Formula & Space group & System & Functional & Remark & Result \\
\hline
hydroxylated low-cristobalite SiO2(101) with 4.9 non-geminal silanols per nm² & - & etch step (*O)3SiF + HF(g) + NH3(g) → (*O)2SiF2 + *OH + NH3(g) (HF breaking the Si-O back bond, with NH3 as the proton's relay), simulation cell with a 1.63 nm² cross-section parallel to the surface & transition-state theory on HSE06-D3(BJ)//r²SCAN+rVV10 & r2SCAN+rVV10 missed its lab check on barriers; the products lie above the transition state & log10 of the rate constant (s⁻¹) from the adsorbed state at 25 °C -8.0; log10 of the rate constant (s⁻¹) from the adsorbed state at 250 °C 0.9; log10 of the rate constant (s⁻¹) from the adsorbed state at 600 °C 5.6 \\
initially bare Si0.5Ge0.5(100), with buckled dimers (p(2×2)), after adsorbing 6.5 H per nm² & - & 1.23 nm² cell & r²SCAN+rVV10 & one random arrangement of the alloy & number of broken back bonds per cell 0 \\
single Mo adatom on Ti-substituted Al(111) (Ti in 1/4 of the top layer) & - & - & transition-state theory on RPBE with r²SCAN+rVV10's prefactor & not checked against measurements; the added element's arrangement is assumed & surface-diffusion hop rate per path, lowest-barrier direction, 25 °C 0.74 s⁻¹; surface-diffusion hop rate per path, lowest-barrier direction, 100 °C 260 s⁻¹; surface-diffusion hop rate per path, lowest-barrier direction, 250 °C 210000 s⁻¹; surface-diffusion hop rate per path, lowest-barrier direction, 400 °C 8.8e+06 s⁻¹ \\
InN(11-20) clean surface & - & reaction N2H4(g) → NH2* + NH2* (dissociative adsorption; NH2 goes to the N atom and NH2 to the In atom) at two bonded surface atoms (bare In and bare N), cell cross-section 1.40 nm² parallel to the surface & transition-state theory on r²SCAN+rVV10 & this method missed its lab check on barriers; a higher saddle may lie on the way & decadic logarithm of the rate per available site in 1/s, from the gas phase over the barrier, at 1 Torr and 700 °C -5.2; log10 of the rate constant in s⁻¹ from the adsorbed state at 400 °C -11.2; log10 of the rate constant in s⁻¹ from the adsorbed state at 550 °C -6.5; log10 of the rate constant in s⁻¹ from the adsorbed state at 700 °C -3.3 \\
In-Ga-Zn oxide (amorphous, 3:1:2 metal atomic ratio) & - & H on metal at interstitial H (charge -1) & r²SCAN & such values missed their lab check, which had only other elements; a learned potential made the glass; some sites aren't minima in HSE06; some sites include a lasting rearrangement of the glass; most sites probably have a lower form & mean magnitude of the ²H quadrupolar coupling constant C_Q over 28 sites 0.056 MHz; min. absolute ²H QCC (C_Q, 28 sites) 0.026 MHz; magnitude of the ²H NQCC C_Q, highest of 28 sites 0.078 MHz; variability (1 SD) in the magnitude of the ²H QCC (C_Q) across 28 sites 0.014 MHz; mean absolute value of C_Q(H-2) over the 3 sites bonded to 2 In 0.054 MHz \\
WSe2 & - & recoiling W atom, 2H polytype, bonded to 6 Se, 150-atom cell at 0 K, at r2SCAN+rVV10's lattice, kicked about 3° off [-1010], 38° from pointing at a bonded neighbour, on a line that passes 1.6 Å from the W atom 2.9 Å ahead, one trajectory after a recoil of 42.8 eV & r²SCAN molecular dynamics & - & E_pot(t = 9.85 fs) − E_pot(perfect crystal) 5.19 eV; E_pot(t = 13.49 fs) − E_pot(perfect crystal) 8.98 eV; E_pot(t = 19.48 fs) − E_pot(perfect crystal) 13.91 eV; E_pot(t = 29.39 fs) − E_pot(perfect crystal) 15.44 eV; E_pot(t = 41.64 fs) − E_pot(perfect crystal) 17.16 eV; E_pot(t = 62.99 fs) − E_pot(perfect crystal) 20.69 eV \\
Mg3CdTe4 & P-43m & W on Mg's site, an ordered alloy, in the growth that favours it most, with chemical potentials relative to the elements of 0 eV for W and -1.89 eV for Mg & r²SCAN+rVV10 with HSE06 band edges & not checked against measurements & ΔEf(q = +2) with the Fermi energy at the VBM 1.19 eV; ΔEf(q = +1) with the Fermi energy at the VBM 2.25 eV; ΔEf(q = 0) with the Fermi energy at the VBM 4.37 eV; ΔEf(q = -1) with the Fermi energy at the VBM 6.43 eV; formation energy with the Fermi level at midgap 3.63 eV \\
surface reaction Mo((CH3)3CN)2(N(CH3)2)2* -> Mo(CH3C(CH2)(CH3)N)((CH3)3CN)(N(CH3)2)2* + H* on NH/Mo(321) at 9.0 NH per nm² & - & 1.67 nm² of surface per periodic cell & RPBE//rev-vdW-DF2 & the barrier may be far too high, as the path may not begin at the reactant's lowest pose; the search may have missed a lower arrangement of the layer; the clean surface was searched harder than the layer; it binds differently on the clean surface & ETS(covered) − ETS(clean), both relative to the gas phase 2.57 eV \\
V-substituted 2H-MoS2 (P63/mmc, 3.12% of Mo replaced, N_V = 5.8×10²⁰ cm⁻³) & - & layered bulk, neutral dopants in a periodic supercell, undoped r2SCAN+rVV10 lattice parameters, without SOC & LAK on r²SCAN+rVV10 geometries & the same calculation in HSE06 missed its lab check & rigid-band optical effective mass of the undoped host along the c axis at the same hole density 1.05 m_e; optical effective mass perpendicular to the c axis of the undoped host in the rigid-band approximation at the same hole concentration 0.759 m_e \\
AlOs & Pm-3m, no. 221 & vacancy-mediated migration of Ni, at an Al lattice site with a paired Al vacancy, rich limits bounded by the pure elements or by spontaneously forming vacancies, no competing compounds included & optB86b-vdW on r²SCAN geometries & the same calculation in r2SCAN missed its lab check; an upper bound; diffusion in real samples may be far faster & Ea for diffusion, equilibrium cv, Os-rich 5.70 eV; Ea for diffusion, equilibrium cv, Al-rich 6.44 eV \\
dissociation of Ni(CH3CH(CH3)NCHCHNC(CH3)CH3)* into Ni* and CH3CH(CH3)NCHCHNC(CH3)CH3* on Al-terminated Ni2Al3(10-11) & - & - & rev-vdW-DF2 & - & transition-state Ni–N bond length for the bond being broken 2.89 Å; ν_imag of the transition state (magnitude, slab frozen) 74 cm-1; net QTAIM charge on the adsorbate in the transition state -4.06 e; zero-point energy correction to the forward activation energy -0.03 eV \\
interstitial B at the coincidence interface of B20 CoSi(001) with Ru(0001) & - & one solute atom per 0.96 nm², matched at 5:15 surface cells, rotated by 11.6°, Ru strained by 2.5% and -1.4% & r²SCAN & not checked against measurements; an idealized interface, with no sites tried inside the Ru; r2SCAN probably overstates its magnetism; the host has moments that may be an artifact; the interface was relaxed in a higher electronic state & segregation energy at the most stable site, relative to an interstitial site in bulk CoSi (negative = favourable) -2.74 eV \\
SiO2 on Si3N4 & - & interstitial O (charge -2; 3.2 Å into the amorphous Si3N4 from the interface; nearest its centre are O at 0.0 Å, Si at 1.6 Å and Si at 1.7 Å) in a stack & PBEsol on HSE06 geometries & atoms' shifts narrowly missed their lab check; one small model of the interface; not converged with the cell's size & defect-induced initial-state N 1s binding-energy shift for one atom 2.7 Å from the defect center (higher-valued of 2 site types at that distance) -1.14 eV; defect-induced N 1s BE shift in the initial-state approximation (one atom, 2.8 Å from the defect center) -1.07 eV; defect-induced Si 2p BE shift in the initial-state approximation (one atom, 2.8 Å from the defect center) -1.59 eV; defect-induced O 1s BE shift in the initial-state approximation (one atom, 3.0 Å from the defect center) -0.89 eV; initial-state Si 2p core-level shift (CLS) in binding energy due to the defect for a single atom at 3.0 Å from its centre (lower in value of 2 inequivalent sites there) -0.88 eV; defect-induced initial-state Si 2p binding-energy shift for one atom 3.0 Å from the defect center (higher-valued of 2 site types at that distance) -0.82 eV \\
reaction Ir(CH2CHCH2)(CO)3(g) + 1/4 N2H4(g) → Ir(s) + 3/2 C2H2(g) + 3 CO(g) + 3/2 H2(g) + 1/4 N2(g) & - & - & rev-vdW-DF2 & this method missed its lab check, putting depositions too far uphill & reaction energy without zero-point or thermal corrections 5.25 eV; Gibbs free energy change at 200 °C for gaseous reactants and products each at 1 bar 1.35 eV; Gibbs free energy change at 300 °C for gaseous reactants and products each at 1 bar 0.66 eV; Gibbs free energy change at 400 °C for gaseous reactants and products each at 1 bar -0.03 eV \\
amorphous oxide of In and Ga in the atomic ratio 2:1 & - & In atom (bonded to 5 O; to 6 O without the defect; 2.24 Å from the defect) at an O vacancy (charge +2; the missing O was bonded to 2 In and 1 Ga; nearest metals In at 2.2 Å, In at 2.2 Å, Ga at 2.9 Å, In at 3.1 Å and Ga at 3.2 Å) & r²SCAN & not checked against measurements; a learned potential made the glass; without the cell's charged background, about 0.2 eV higher per unit of positive charge; with the core hole its sign may differ & In 1s binding energy shift without final-state effects, relative to the In average in the defect-free film -0.04 eV; initial-state indium 1s core-electron binding energy minus that of the same atom without the defect 0.53 eV \\
amorphous In-Ga-Zn oxide (In:Ga:Zn = 1:1:4) & - & random O atom, defect-free & r²SCAN with a full core hole & such values missed their lab check; a learned potential made the glass & 48-site average of the O K-shell photoabsorption threshold Eth (0.25 Mb crossing, 1 eV smearing, calibrated to the experimental ZnO peak position) 532.11 eV; 48-site minimum of the O K-shell photoabsorption threshold Eth (0.25 Mb crossing, 1 eV smearing, calibrated to the experimental ZnO peak position) 531.26 eV; highest site-resolved O K-edge NEXAFS onset (48 sites, threshold of 0.25 Mb, spectra broadened by 1 eV and calibrated to the experimental peak of ZnO) 532.98 eV; O K-edge NEXAFS onset scatter (1σ, N = 48 sites) 0.40 eV; mean E_onset at the O K edge (3 sites bonded to 2 Ga + 1 Zn, threshold 0.25 Mb, broadening 1 eV, calibrated to expt. ZnO peak) 532.75 eV; mean E_onset at the O K edge (11 sites bonded to 1 Ga + 2 Zn, threshold 0.25 Mb, broadening 1 eV, calibrated to expt. ZnO peak) 532.16 eV \\
gaseous TiCl3(dmae)⁻ & - & doublet, anion of: trichloro(2-dimethylaminoethoxo)titanium & ωB97X-D3(BJ) & - & q_Hirshfeld(Ti) 0.30 e; minimum Hirshfeld charge on a single Cl atom -0.39 e; highest net charge on an individual chlorine atom from Hirshfeld population analysis -0.34 e; Hirshfeld charge on the 2-dimethylaminoethoxo ligand -0.24 e; Hirshfeld spin on Ti 0.90; Hirshfeld spin population per Cl atom 0.04 \\
2H-MoTe2 & P63/mmc & Ni on Mo's site & DD-RSH-CAM & this charge state isn't settled & Ni–Te nearest-neighbour bond length for charge +1 2.67 Å; displacement of Ni from the lattice site in charge state +1 0.05 Å; Ni–Te nearest-neighbour bond length for charge 0 2.68 Å; displacement of Ni from the lattice site in charge state 0 0.01 Å; Ni–Te nearest-neighbour bond length for charge -1 2.66 Å; displacement of Ni from the lattice site in charge state -1 0.06 Å \\
ordered Hf0.5Zr0.5O2 & Pc, no. 7 & F-on-O substitution adjacent to a Sc-on-Hf substitution, polar orthorhombic phase, Hf and Zr in alternate (001) planes, charge +1, spin 1/2, on the O site with 2 Hf and 1 Zr at a mean 2.11 Å, about C1 symmetry, nucleus: Hf with 7 O at 2.02 to 2.26 Å, 3.18 Å from the atom with the most spin & DD-PBE0 on HSE06 geometries & a lower, rearranged state exists & local spin population from Voronoi analysis -0.004 electrons \\
otherwise H-covered Si(001)-2×1 & - & reaction Br* + H* → HBr(g) (recombinative desorption) at facing atoms of two dimer rows (Si-Br and Si-H), 2.36 nm² cell & r²SCAN+rVV10 & its k-points omit Γ, so the gap may be too wide & energy of the slab's highest occupied state with respect to vacuum prior to reaction -5.48 eV; energy of the slab's lowest unoccupied state relative to the vacuum level before reaction -3.51 eV; E_HOMO (slab, vs. vacuum, after reaction, any gas product removed) -5.13 eV; vacuum-referenced LUMO level of the slab after the step and desorption of any gaseous product -3.90 eV \\
gaseous GeMe3(CF3) & - & name: trimethyl(trifluoromethyl)germane & binary-encounter-Bethe (BEB) theory on G0W0 levels//ωB97X-D3(BJ) & not checked against measurements & Maxwell-averaged electron ionisation rate coefficient ⟨σv⟩ at Te = 2 eV 2e-16 m³/s; Maxwell-averaged electron ionisation rate coefficient ⟨σv⟩ at Te = 3 eV 2e-15 m³/s; Maxwell-averaged electron ionisation rate coefficient ⟨σv⟩ at Te = 5 eV 1.6e-14 m³/s; Maxwell-averaged electron ionisation rate coefficient ⟨σv⟩ at Te = 10 eV 1e-13 m³/s \\
SiIOH(a) → OH(a) + SiI(a) at the Si-terminated Mo5Si3(110) surface & - & - & RPBE//rev-vdW-DF2 & the barrier may be too low, as DFT didn't follow the whole path & activation energy (Ea) relative to the adsorbed reactant state 0.89 eV \\
an O vacancy holding one H in amorphous Ga-Sn oxide (Ga:Sn = 1:1) & - & mean over sites, Fermi level at the conduction band minimum, against ½O2 and ½H2 & HSE06 (relaxed in HSE06) & a learned potential made the glass; not checked against measurements; some of its traps are shallow in r2SCAN, and may ionise in a larger cell; at some sites another trap is over 1 eV lower & defect formation energy, q = -1 4.27 eV \\
S-covered Rh(100) at a coverage of 13.9 S atoms/nm², starting from the clean surface & - & simulation cell with a 1.15 nm² cross-section parallel to the surface & rev-vdW-DF2//r²SCAN+rVV10 & a rebuilt layer, which a real surface needn't reach; r2SCAN+rVV10 missed its lab check on level shifts; r2SCAN+rVV10's magnetism here may be an artefact & φ 5.24 eV; change in surface work function compared with the surface before modification -0.14 eV \\
an α-In2Se3-type monolayer of AlGaSe3 (Se-Al-Se-Ga-Se from the bottom) & - & the polar form is the one with its fourfold metal below, uniform polarization reversal at fixed lattice, starting with the fourfold metal below and sixfold above, s is the path length over all atoms & r²SCAN+rVV10 & not checked against measurements & E − E_start at s = 4.47 Å -330.7 meV per 5-atom cell \\
substitutional C on the Si site with added F near the SiO2/4H-SiC{0001} interface & - & depth 3.2 Å in the 4H-SiC, SiO2 on Si-face (0001), interface 1 & HSE & one site in one model; includes a wider rearrangement of the stack; not checked against measurements & ΔEb (positive if bound) with respect to F_i 7.3 Å deep in the 4H-SiC, EF = E_VBM(4H-SiC) 3.19 eV \\
gas-phase dissociative ionization e⁻ + TeMe(OSiMe3) → Te(OSiMe3) + CH3⁺ + 2 e⁻ & - & - & r²SCAN-D4//ωB97X-D3(BJ) & not checked against measurements & thermodynamic threshold (T = 0 K) 12.19 eV \\
amorphous oxide of In and Zn in the atomic ratio 1:2 & - & Zn atom (bonded to 4 O; 3.84 Å from the defect) at interstitial H (charge -1; as a hydroxyl; nearest metals Zn at 2.4 Å, Zn at 2.4 Å, Zn at 2.4 Å, Zn at 2.4 Å and In at 2.5 Å) & HSE06 on r²SCAN geometries & such values missed their lab check; a learned potential made the glass; it may ionize in a larger cell; metals trap two of the electrons, and in HSE06 such forms are almost never as stable as charge +1 & C_Q(⁶⁷Zn) -28.8 MHz \\
(0001) face of beta-Si3N4 carrying 6.0 NH2 sites and 6.0 NH sites per nm² & - & band of the Si-N stretch of NH2 bonded to Si (mixed with the motion of the slab's own bonds; the lower in wavenumber of 2 such; one mode per cell) at the reacting site before the step N-H* + N-Hf(NH2)3* → (N)2Hf(NH2)2* + NH3 (earlier: HfCl4 binds at N-H and loses Cl as HCl, then NH3 replaces the grafted group's Cl with NH2, releasing HCl (three times)), cell covering 1.5 square nanometres & r²SCAN+rVV10 & such values missed their lab check in r2SCAN+rVV10 & ν̃_harm 808 cm-1; harmonic vibrational frequency upon H-to-D isotopic substitution 766 cm-1 \\
NaCl-type AlN with 12.5% In and 12.5% Gd substitution on the cation sublattice & - & relaxed lattice parameters and positions (zero stress), one Al36In6Gd6N48 SQS, no configurational averaging & GGA-PBEsol & the same calculation in r2SCAN+rVV10 missed its lab check & total energy relative to the wurtzite structure 355.7 meV per formula unit \\
monoclinic zirconium dioxide & - & La-on-Zr substitution adjacent to a Ti-on-Zr substitution, ground-state configuration in each charge state & DD-r²SCAN & the supercell may bias an open shell's anisotropy; not checked against measurements & rate of change of the formation energy with equibiaxial tensile strain in (001), charge -2, Fermi level at the top of the valence band -238 meV/%; dE_f/dε (uniaxial stress ∥ [100], tensile ε > 0, q = -2, EF = E_VBM) -142 meV/% \\
short-circuited ZrB2/wz-Al0.75Y0.25N/ZrB2 heterostructure (Zr-terminated electrodes, all layers (0001)-oriented) & - & monodomain layer 8 cation planes thick, lower-fraction cation ordered into zigzag chains, abrupt junctions, ZrB2 (AlB2 prototype) strained to be commensurate with the layer & LDA on r²SCAN+rVV10 geometries & the same calculation in HSE06 missed its lab check; the electrode is strained by up to 5.6%; carriers spilled into the film in r2SCAN+rVV10, so barriers and fields reflect a pinned band edge, not the interface & electron Schottky barrier height with polarization pointing away from the interface -0.71 eV; electron SBH at the interface on the head side of the polarization vector 1.24 eV; depth of the valence-band maximum below the electrode Fermi level (P away from the interface) 3.47 eV; p-type SBH (polarization into the interface) 1.53 eV \\